Simulation summary

## Tl2Ag5O6 (space group P-31m)
r²SCAN results
remark: the magnetic order is undecided
net magnetic moment: 0.00 μB per atom